Computed values

| Compound | Symmetry | Method | ΔH_mix relative to HfMo2O8 (C2/c) and ZrMo2O8 (C2/c) [meV atom⁻¹] |
|---|---|---|---|
| HfZrMo4O16 | C2 | PBEsol | 0.116 |